Computed values

formula & system & functional & remark & result \\
\hline
amorphous In-Ga-Zn oxide (In:Ga:Zn = 1:3:6) & H atom (neighbours Ga at 1.73 Å (which has 3 O), Zn at 1.73 Å (4 O); nearest O at 2.61 and 2.62 Å) at an O vacancy holding one H (charge 0; as H on metal; the missing O was bonded to 2 Ga and 1 Zn; nearest metals Ga at 1.8 Å, Zn at 2.0 Å, Ga at 2.4 Å, Zn at 2.5 Å and Zn at 3.1 Å) & LAK on r²SCAN geometries & a learned potential made the glass; it may ionize in a larger cell; this form is never the stable one in HSE06 & net s spin on the atom (in its PAW sphere) 0.037 electrons \\
InGaZnO$_{4}$ in a low-density amorphous state at 5.24 g/cm³ & O atom (neighbours Ga at 1.91 Å (which has 3 O), Zn at 1.92 Å (4 O), Zn at 1.94 Å (3 O), Zn at 2.09 Å (4 O); 2.81 Å from the defect) at an O vacancy (charge +1; the missing O was bonded to 1 In, 1 Ga and 1 Zn; nearest metals Ga at 1.6 Å, Zn at 2.4 Å, In at 3.3 Å, Zn at 3.3 Å and Zn at 3.4 Å) & LAK on r²SCAN geometries & a learned potential made the glass; this form is never the stable one in HSE06 & net s spin on the atom (in its PAW sphere) 0.007 electrons; net p spin on the atom (in its PAW sphere) 0.063 electrons \\
amorphous mixed oxide of indium, gallium and zinc in the atomic proportions 2:1:2 & O atom (neighbours Ga at 1.88 Å (which has 4 O), Zn at 1.95 Å (3 O), Zn at 2.23 Å (4 O), In at 2.23 Å (6 O); 2.42 Å from the defect) at an O vacancy (charge +1; the missing O was bonded to 2 In and 2 Zn; nearest metals Zn at 1.8 Å, Zn at 1.9 Å, In at 2.2 Å, In at 2.6 Å and Ga at 3.3 Å) & HSE06 on r²SCAN geometries & a learned potential made the glass; it may ionize in a larger cell; this form is never the stable one in HSE06 & net s spin on the atom (in its PAW sphere) 0.006 electrons; net p spin on the atom (in its PAW sphere) 0.038 electrons \\
amorphous oxide of In and Zn in the atomic ratio 2:1 & In atom (neighbours O at 2.12, 2.15, 2.16, 2.18 and 2.25 Å; H at 2.12 Å; nearest metal In at 3.19 Å; 2.12 Å from the defect) at interstitial H (charge 0; as H on metal; nearest metals Zn at 1.7 Å, In at 2.1 Å, Zn at 3.0 Å, Zn at 3.3 Å and In at 3.4 Å) & HSE06 on r²SCAN geometries & a learned potential made the glass; the structure isn't a minimum in HSE06; this form is never the stable one in HSE06 & net s spin on the atom (in its PAW sphere) -0.010 electrons; net p spin on the atom (in its PAW sphere) 0.003 electrons; net d spin on the atom (in its PAW sphere) 0.015 electrons \\
amorphous mixed oxide of indium, gallium and zinc in the atomic proportions 1:2:1 & Ga atom (neighbours O at 1.86, 1.87 and 1.94 Å; H at 2.19 Å; nearest metal Zn at 2.72 Å; 1.88 Å from the defect) with the most spin in its sphere at an O vacancy holding one H (charge 0; as H on metal; the missing O was bonded to 2 In and 1 Ga; nearest metals Zn at 1.7 Å, Ga at 1.9 Å, In at 2.4 Å, In at 2.5 Å and In at 3.8 Å) & DFT (r2SCAN) & a learned potential made the glass; it may ionize in a larger cell; this form is never the stable one in HSE06 & net s spin on the atom (in its PAW sphere) 0.126 electrons; net p spin on the atom (in its PAW sphere) 0.089 electrons; net d spin on the atom (in its PAW sphere) 0.003 electrons \\
glassy Ga$_{2}$O$_{3}$ & Ga atom (neighbours O at 1.83, 1.88, 1.93, 1.95 and 2.14 Å; nearest metal Ga at 2.91 Å; 3.73 Å from the defect) at interstitial H (charge 0; as a hydroxyl; nearest metals Ga at 2.2 Å, Ga at 2.6 Å, Ga at 2.7 Å, Ga at 2.7 Å and Ga at 2.7 Å) & DFT (r2SCAN) & a learned potential made the glass; this form is never the stable one in HSE06 & net s spin on the atom (in its PAW sphere) -0.001 electrons; net p spin on the atom (in its PAW sphere) -0.002 electrons; net d spin on the atom (in its PAW sphere) 0.000 electrons \\
amorphous mixed oxide of indium, gallium and zinc in the atomic proportions 2:1:1 & In atom (neighbours O at 2.11, 2.13, 2.16, 2.18 and 2.34 Å; nearest metal Zn at 2.96 Å; 2.08 Å from the defect) with the most spin in its sphere at an O vacancy (charge +1; the missing O was bonded to 3 In and 1 Zn; nearest metals In at 2.1 Å, Zn at 2.2 Å, In at 2.2 Å, In at 2.6 Å and Ga at 3.3 Å) & DFT (r2SCAN) & a learned potential made the glass; it may ionize in a larger cell; this form is never the stable one in HSE06 & net s spin on the atom (in its PAW sphere) 0.051 electrons; net p spin on the atom (in its PAW sphere) 0.035 electrons; net d spin on the atom (in its PAW sphere) 0.008 electrons \\
amorphous oxide of In and Zn in the atomic ratio 1:3 & O atom (neighbours Zn at 1.96 Å (which has 4 O), Zn at 2.01 Å (4 O), Zn at 2.04 Å (4 O), In at 2.27 Å (5 O); 2.68 Å from the defect) at interstitial H (charge 0; as H on metal; nearest metals Zn at 1.7 Å, Zn at 2.1 Å, Zn at 2.8 Å, Zn at 3.0 Å and Zn at 3.1 Å) & HSE06 on r²SCAN geometries & a learned potential made the glass; the structure isn't a minimum in HSE06; this form is never the stable one in HSE06 & net s spin on the atom (in its PAW sphere) 0.004 electrons; net p spin on the atom (in its PAW sphere) 0.064 electrons \\
amorphous oxide of In and Zn in the atomic ratio 1:2 & O atom (neighbours Zn at 2.02 Å (which has 4 O), Zn at 2.03 Å (4 O), In at 2.08 Å (4 O), In at 2.29 Å (6 O); 5.34 Å from the defect) at an O vacancy (charge +1; the missing O was bonded to 2 In and 2 Zn; nearest metals Zn at 2.1 Å, Zn at 2.2 Å, In at 2.3 Å, In at 2.6 Å and Zn at 3.3 Å) & DFT (r2SCAN) & a learned potential made the glass; it may ionize in a larger cell; this form is never the stable one in HSE06 & net s spin on the atom (in its PAW sphere) 0.004 electrons; net p spin on the atom (in its PAW sphere) 0.051 electrons \\
amorphous mixed oxide of indium, gallium and zinc in the atomic proportions 2:3:1 & H atom (neighbours Zn at 1.76 Å (which has 5 O); nearest O at 2.26 and 2.46 Å) with the most spin in its sphere at interstitial H (charge 0; as H on metal; nearest metals Zn at 1.8 Å, Ga at 2.6 Å, Ga at 2.7 Å, Ga at 2.9 Å and Zn at 3.1 Å) & DFT (r2SCAN) & a learned potential made the glass; this form is never the stable one in HSE06 & net s spin on the atom (in its PAW sphere) 0.270 electrons \\
amorphous oxide of Ga and Zn in the atomic ratio 5:1 & O atom (neighbours Ga at 1.81 Å (which has 3 O), Ga at 1.86 Å (4 O), Zn at 2.03 Å (3 O); 2.88 Å from the defect) at an O vacancy (charge +1; the missing O was bonded to 3 Ga; nearest metals Ga at 1.6 Å, Ga at 1.7 Å, Ga at 2.6 Å, Ga at 3.3 Å and Ga at 3.4 Å) & LAK on r²SCAN geometries & a learned potential made the glass; the structure isn't a minimum in HSE06; this form is never the stable one in HSE06 & net s spin on the atom (in its PAW sphere) 0.005 electrons; net p spin on the atom (in its PAW sphere) 0.106 electrons \\
amorphous oxide of In and Ga in the atomic ratio 1:2 & Ga atom (neighbours O at 1.79, 1.84, 1.86 and 1.94 Å; nearest metal Ga at 2.83 Å; 4.41 Å from the defect) at an O vacancy (charge +1; the missing O was bonded to 2 In and 2 Ga; nearest metals Ga at 1.7 Å, In at 2.0 Å, In at 2.4 Å, Ga at 2.5 Å and Ga at 3.4 Å) & DFT (r2SCAN) & a learned potential made the glass; this form is never the stable one in HSE06 & net s spin on the atom (in its PAW sphere) 0.003 electrons; net p spin on the atom (in its PAW sphere) 0.003 electrons; net d spin on the atom (in its PAW sphere) 0.000 electrons \\
amorphous mixed oxide of indium, gallium and zinc in the atomic proportions 1:3:2 & Ga atom (neighbours O at 1.85, 1.86 and 1.87 Å; nearest metal Zn at 2.74 Å; 2.48 Å from the defect) with the most spin in its sphere at an O vacancy holding one H (charge 0; as H on metal; the missing O was bonded to 3 Ga; nearest metals Ga at 1.9 Å, Ga at 1.9 Å, Ga at 2.5 Å, Ga at 3.3 Å and Ga at 3.3 Å) & HSE06 on r²SCAN geometries & a learned potential made the glass; this form is never the stable one in HSE06 & net s spin on the atom (in its PAW sphere) 0.094 electrons; net p spin on the atom (in its PAW sphere) 0.102 electrons; net d spin on the atom (in its PAW sphere) 0.014 electrons \\
amorphous In-Ga-Zn oxide (In:Ga:Zn = 5:1:6) & O atom (neighbours Zn at 1.97 Å (which has 4 O), In at 2.15 Å (6 O), In at 2.17 Å (6 O); H at 2.26 Å; 2.26 Å from the defect) at interstitial H (charge 0; as H on metal; nearest metals Zn at 1.7 Å, In at 2.5 Å, Zn at 3.1 Å, In at 3.1 Å and In at 3.3 Å) & HSE06 on r²SCAN geometries & a learned potential made the glass; the structure isn't a minimum in HSE06; this form is never the stable one in HSE06 & net s spin on the atom (in its PAW sphere) 0.007 electrons; net p spin on the atom (in its PAW sphere) 0.216 electrons \\
amorphous mixed oxide of indium, gallium and zinc in the atomic proportions 1:4:1 & O atom (neighbours Ga at 1.99 Å (which has 4 O), In at 2.10 Å (5 O), In at 2.19 Å (6 O), In at 2.23 Å (6 O); 2.78 Å from the defect) at an O vacancy (charge +1; the missing O was bonded to 2 Ga; nearest metals Ga at 1.9 Å, Ga at 2.4 Å, Zn at 2.7 Å, Ga at 2.9 Å and Zn at 3.0 Å) & HSE06 on r²SCAN geometries & a learned potential made the glass; this form is never the stable one in HSE06 & net s spin on the atom (in its PAW sphere) 0.010 electrons; net p spin on the atom (in its PAW sphere) 0.048 electrons \\
amorphous mixed oxide of indium, gallium and zinc in the atomic proportions 1:1:4 & In atom (neighbours O at 2.07, 2.08, 2.18, 2.19 and 2.23 Å; nearest metal Zn at 2.98 Å; 4.87 Å from the defect) at an O vacancy (charge +1; the missing O was bonded to 4 Zn; nearest metals Zn at 2.0 Å, Zn at 2.1 Å, Zn at 2.2 Å, Zn at 3.2 Å and Zn at 3.3 Å) & DFT (r2SCAN) & a learned potential made the glass; this form is never the stable one in HSE06 & net s spin on the atom (in its PAW sphere) 0.002 electrons; net p spin on the atom (in its PAW sphere) 0.001 electrons; net d spin on the atom (in its PAW sphere) 0.000 electrons \\
amorphous mixed oxide of indium, gallium and zinc in the atomic proportions 3:2:1 & Zn atom (neighbours O at 1.87, 1.91 and 2.06 Å; nearest metal Ga at 2.66 Å; 1.68 Å from the defect) at an O vacancy holding one H (charge 0; as H on metal; the missing O was bonded to 1 Ga and 3 Zn; nearest metals Zn at 1.7 Å, Ga at 1.8 Å, Zn at 2.0 Å, In at 3.2 Å and Ga at 3.5 Å) & LAK on r²SCAN geometries & a learned potential made the glass; this form is never the stable one in HSE06 & net s spin on the atom (in its PAW sphere) 0.034 electrons; net p spin on the atom (in its PAW sphere) 0.050 electrons; net d spin on the atom (in its PAW sphere) 0.020 electrons \\
amorphous mixed oxide of indium, gallium and zinc in the atomic proportions 1:1:2 & O atom (neighbours Ga at 1.85 Å (which has 4 O), Zn at 2.05 Å (4 O), Zn at 2.07 Å (5 O), In at 2.23 Å (6 O); 2.41 Å from the defect) at interstitial H (charge 0; as H on metal; nearest metals Zn at 1.7 Å, Ga at 2.0 Å, Zn at 2.3 Å, Ga at 2.5 Å and Ga at 3.4 Å) & LAK on r²SCAN geometries & a learned potential made the glass; the structure isn't a minimum in HSE06; this form is never the stable one in HSE06 & net s spin on the atom (in its PAW sphere) 0.004 electrons; net p spin on the atom (in its PAW sphere) 0.085 electrons \\
amorphous mixed oxide of indium, gallium and zinc in the atomic proportions 2:1:3 & In atom (neighbours O at 2.07, 2.10, 2.20, 2.26 and 2.31 Å; nearest metal Zn at 3.18 Å; 5.22 Å from the defect) at an O vacancy (charge +1; the missing O was bonded to 1 Ga and 3 Zn; nearest metals Ga at 1.8 Å, Zn at 1.9 Å, Zn at 2.4 Å, Zn at 2.4 Å and Zn at 3.3 Å) & LAK on r²SCAN geometries & a learned potential made the glass; it may ionize in a larger cell; this form is never the stable one in HSE06 & net s spin on the atom (in its PAW sphere) 0.002 electrons; net p spin on the atom (in its PAW sphere) 0.001 electrons; net d spin on the atom (in its PAW sphere) 0.000 electrons \\
amorphous oxide of Ga and Zn in the atomic ratio 1:5 & Zn atom (neighbours O at 1.94, 1.94 and 2.02 Å; nearest metal Zn at 2.72 Å; 1.81 Å from the defect) with the most spin in its sphere at an O vacancy (charge +1; the missing O was bonded to 4 Zn; nearest metals Zn at 1.8 Å, Zn at 2.0 Å, Zn at 2.2 Å, Zn at 2.7 Å and Zn at 3.6 Å) & DFT (r2SCAN) & a learned potential made the glass; this form is never the stable one in HSE06 & net s spin on the atom (in its PAW sphere) 0.047 electrons; net p spin on the atom (in its PAW sphere) 0.054 electrons; net d spin on the atom (in its PAW sphere) 0.005 electrons \\
amorphous oxide of Ga and Zn in the atomic ratio 1:1 & H atom (neighbours Zn at 1.69 Å (which has 3 O), Zn at 1.69 Å (3 O); nearest O at 2.68 and 2.79 Å) at an O vacancy holding one H (charge 0; as H on metal; the missing O was bonded to 2 Ga and 2 Zn; nearest metals Zn at 1.9 Å, Zn at 2.0 Å, Ga at 2.4 Å, Ga at 2.4 Å and Zn at 3.1 Å) & DFT (r2SCAN) & a learned potential made the glass; this form is never the stable one in HSE06 & net s spin on the atom (in its PAW sphere) 0.003 electrons \\
amorphous In-Zn oxide (In:Zn = 1:1) & Zn atom (neighbours O at 1.93, 1.93 and 1.93 Å; nearest metal In at 2.95 Å; 1.82 Å from the defect) at an O vacancy (charge +1; the missing O was bonded to 3 In and 1 Zn; nearest metals Zn at 1.8 Å, In at 2.1 Å, In at 2.1 Å, In at 2.9 Å and In at 3.1 Å) & HSE06 on r²SCAN geometries & a learned potential made the glass; it may ionize in a larger cell; this form is never the stable one in HSE06 & net s spin on the atom (in its PAW sphere) 0.033 electrons; net p spin on the atom (in its PAW sphere) 0.041 electrons; net d spin on the atom (in its PAW sphere) 0.011 electrons \\
amorphous oxide of In and Ga in the atomic ratio 1:5 & O atom (neighbours Ga at 1.86 Å (which has 3 O), In at 2.10 Å (6 O), In at 2.18 Å (5 O); 3.17 Å from the defect) at an O vacancy holding one H (charge 0; as H on metal; the missing O was bonded to 1 In and 2 Ga; nearest metals Ga at 1.8 Å, Ga at 2.0 Å, In at 2.1 Å, Ga at 3.6 Å and Ga at 3.6 Å) & HSE06 on r²SCAN geometries & a learned potential made the glass; it may ionize in a larger cell; this form is never the stable one in HSE06 & net s spin on the atom (in its PAW sphere) 0.008 electrons; net p spin on the atom (in its PAW sphere) 0.073 electrons \\